Within RPBE//rev-vdW-DF2, the reaction NiCp2* → Ni(cyclo[CCHCHCHCH])(Cp)* + H* on Ni/Si-terminated NiSi(111) precovered with 1.3 (Cp) per nm² (slab area 1.54 × 10⁻¹⁴ cm² per cell) (remark: any barrier to entering the layer is left out) is found to have an ETS relative to the gas-phase reactant of 0.62 eV.

Within HSE06 (relaxed in HSE06), O-site N in amorphous In-Ga mixed oxide ([In]:[Ga] = 3:1) (at an O position whose bonds to In were 2.15, 2.16, 2.17 and 2.21 Å long before the defect was created) (remark: a learned potential made the glass; not checked against measurements, and a related check on crystals missed; the RPA puts such levels lower in energy; one site in one model; includes a lasting rearrangement of the glass) is found to have a (1−/1+) thermodynamic transition level below the conduction band edge of 1.09 eV.

Within r2SCAN+rVV10, the reaction Y* + 3 F* + 2 Al(CH3)3(g) → Y vacancy + YF(CH3)2(g) + 2 AlF(CH3)2(g) at a top Y atom (originally bonded to 3 O and 3 F) on fluorine-terminated bixbyite-type Y2O3(111) with a F surface density of 3.1 nm⁻² (periodic surface cell, 1.94 nm² in area) (remark: this method missed its lab check on which materials etch) is found to have a net reaction energy per atom removed of 9.90 eV.

Within r2SCAN+rVV10, a surface O atom (bonded to Al, and to Mo of the adsorbate; 0.7 Å above the adsorbate-free surface's top heavy atom) beside intact adsorbed MoF6 on bare α-Al2O3(0001) (coverage 0.73 per nm²) (remark: partly dissociated, with a bond stretched by over 18%; at best metastable, as a reacted form is lower; a bond of the surface opens) is found to have an O–Al bond length of 1.92 angstrom and a length of the O-Mo bond to the adsorbed species of 1.84 angstrom.

Hf2Ni2Sn [P4_2/mnm, #136] (at the r2SCAN equilibrium geometry) was studied in DFT (PBEsol), where its specific Sharvin conductance, (001) plane equals 0.353 ×10¹⁵ S/m², its specific Sharvin conductance, (100) plane equals 0.245 ×10¹⁵ S/m², its specific Sharvin conductance, (110) plane equals 0.236 ×10¹⁵ S/m², its specific Sharvin conductance, (101) plane equals 0.315 ×10¹⁵ S/m² and its specific Sharvin conductance, (111) plane equals 0.299 ×10¹⁵ S/m².

1.3×10²¹ cm⁻³ As-doped SiC (polytype 4H, P63mc, C-site dopant fraction 2.78%) (ordered array of neutral impurities on hexagonal (h) sites, 4 nearest-neighbor Si, pure host's r2SCAN lattice, local symmetry 3m, spin-orbit coupling neglected) was studied in LAK on r2SCAN geometries (remark: not checked against measurements; another form is close in energy, and other methods may prefer it), where its rigid-band EF − E_CBM of the pure host at equal electron concentration equals 0.370 eV and its density of states at EF with the host bands unperturbed and EF shifted to give the same electron concentration equals 7.9e+21 per eV per cm³.

An ordered monolayer of the thiol C6H5F9S (R-SH → RS* + ½ H2, R = 1H,1H,2H,2H-perfluorohexyl) on clean tungsten (110) surface (2.83 molecules per square nanometre, with 1 in the computational cell) was studied in BEEF-vdW on rev-vdW-DF2 geometries (remark: not checked against measurements), where its SAM formation energy per molecule vs the unfunctionalized surface and gas-phase precursor (negative if exothermic) equals -2.59 eV and its work function of the bare surface equals 5.07 eV.

Within r2SCAN-D4//ωB97X-D3(BJ), the gas-phase dissociative ionization e⁻ + ZnCl(OMe) → Zn(OMe)⁺ + Cl + 2 e⁻ (remark: not checked against measurements) is found to have a thermochemical threshold at 0 K of 12.91 eV.

Within LAK on r2SCAN geometries, an In atom (with a share of the trapped electrons; neighbours O at 2.13, 2.14, 2.34 and 2.39 Å; nearest metal Ga at 2.68 Å; 1.66 Å from the defect) at an O vacancy (charge 0; the missing O was bonded to 1 In and 2 Ga; nearest metals Ga at 1.6 Å, In at 1.7 Å, Ga at 2.4 Å, Zn at 2.6 Å and In at 3.4 Å) in amorphous In-Ga-Zn-O (In:Ga:Zn = 3:1:1) (remark: such values missed their lab check, which had only other elements; a learned potential made the glass; the sign means little, as η is near 1) is found to have a C_Q (e²qQ/h) of ¹¹⁵In of 292 MHz and a quadrupole asymmetry parameter η of 1.

Within CCSD(T)//ωB97X-D3(BJ), the gas-phase dissociative ionization e⁻ + VCp → V⁺ + Cp + 2 e⁻ (remark: not checked against measurements) is found to have a thermochemical threshold at 0 K of 10.58 eV.

Within RPBE, a single Ru adatom on two layers of pseudomorphic Cu on Co(0001) (remark: the added element's arrangement is assumed) is found to have a shortest distance to an Cu atom at the most stable adsorption site of 2.41 angstrom, a height h at the preferred adsorption site, above the top atom of the clean surface of 1.87 angstrom, a Bader charge in the ground-state adsorption site of 0.00 e and a magnitude of the adatom's Hirshfeld magnetic moment (spin only) at the lowest-energy site of 2.10 μ_B.

Within r2SCAN on HSE06 geometries, Ta in an interstitial position in Si (silicon) (charge 0, spin 1/2, about C3v symmetry, nucleus: Si with 4 Si at 2.32 to 2.48 Å and 1 Ta at 2.46 Å, 2.46 Å from the atom with the most spin, mean of 3 alike) (remark: sensitive to the k-mesh; the isotropic part lacks core polarization) is found to have an A_iso(²⁹Si) of 5.66 MHz and a ²⁹Si dipolar hyperfine coupling T (A∥ = a_iso + 2T) of -0.16 MHz.

Within ωB97X-D3(BJ), gaseous MnS (name: manganese monosulfide) is found to have a q_Hirshfeld(Mn) of 0.46 e, a q_Hirshfeld(S) of -0.46 e, a Hirshfeld spin density on Mn of 4.79 and a Hirshfeld spin density on S of 0.21.

the aqueous cleavage of the Al-O bond of [Al(OH)3-OSi(OH)3]⁻ (a cluster model of a silicate of Al) by H2O2 (keeping its O-O bond) (3 additional explicit water molecules, 1 M etchant, pathway in which the metal first binds the incoming group) was studied in PBE0-D3(BJ)/SMD//B3LYP-D4 (remark: this method missed its lab check; includes the metal's uptake of water; the metal may hold too few waters; forms with a further bridge, which can be much lower, were left out), where its ΔGRC relative to isolated reactants (T = 25 °C) equals -10.2 kJ/mol, its Gibbs free energy of the first transition state (Al-O bond formation and 3 H transfers) relative to the separated reactants at 25 °C equals 63.3 kJ/mol, its G_rel of the 1st intermediate (intact bond, new metal-bound group other than H2O, T = 25 °C, referenced to separated reactants) equals 1.7 kJ/mol, its ΔG(TS2, 2 H transfers) vs. separated reactants at 25 °C equals 61.5 kJ/mol, its G_rel of intermediate 2 after coordination of a new non-water ligand to the metal and before bond cleavage (25 °C, reference: separated reactants) equals 49.7 kJ/mol and its ΔG(separated reactants → product complex) at 25 °C equals 21.4 kJ/mol.

the reaction TiBr* + H* → Ti* + HBr* on Al-terminated γ-TiAl(110) was studied in r2SCAN+rVV10//rev-vdW-DF2 (remark: the same calculation in rev-vdW-DF2 missed its lab check; the energy of spin polarization is rev-vdW-DF2's; only an estimate, as no saddle converged; the slab's lower magnetic state isn't used), where its transition-state energy relative to the separately adsorbed reactants equals 2.80 eV.

atomic N adsorbed on Co/Si-terminated CoSi(100) precovered with 9.4 SiCl per nm² (slab area 1.17 × 10⁻¹⁴ cm² per cell) was studied in r2SCAN+rVV10//rev-vdW-DF2 (remark: the same calculation in rev-vdW-DF2 missed its lab check on clean surfaces; the slab's lower magnetic state isn't used), where its E_f (vs. NH3(g), H2(g)) equals 1.56 eV.